DFT results

Task: estimate the PBE+U result for CaCo₃Ti₄O₁₂ (Im-3).
Answer: formation enthalpy -2.83 eV per atom

Q: What does PBEsol give for InGa₃Al₂N₆ (Pm) (ε = +2% along [010], all other strain components zero)?
A: The electron band mass is 0.17 m_0.

Q: What does HSE03 give for a sheet of Sn2Ge2S4TeSe3 (-0.8% biaxial strain in its plane) (remark: doubtful: the step to a band edge, which was taken from another method's bands, may not hold here)?
A: The calculated VBM–CBM gap is 0.00 eV.

Task: estimate the PBE result for Pr₂Mn₂RuIn₉ (Cmcm).
Answer: formation enthalpy -0.16 eV per atom

Task: estimate the MACE-MPA-0 (machine-learned potential) result for Zn₂PbGeO₆ (R3).
Answer: isotropic shear modulus μ (Hill approximation) 64.66 GPa, aggregate Young's modulus Y (VRH) 171.5 GPa, elastic constant C11 279.4 GPa, elastic constant C12 137.6 GPa, elastic constant C13 108.9 GPa and elastic constant C33 225.7 GPa

Q: What does PBE give for In2GaAlSb4 (Fmm2) (-0.75% biaxial strain in the (001) plane)?
A: The calculated VBM–CBM gap is 0.00 eV.

Q: What does BLYP give for IrCu (P-6m2) (on the lattice of CoCu)?
A: The near-Fermi-level density of states (DOS, window half-width ≈ 0.2 eV) is 0.940 states/eV per atom and the average band velocity magnitude at EF is 3.761 10⁵ m/s.

Task: estimate the PBE result for ordered Mg₀.₂Cd₀.₄Zn₀.₄S (R3m) (under 4 GPa pressure).
Answer: volume per atom 21.7 Å³/atom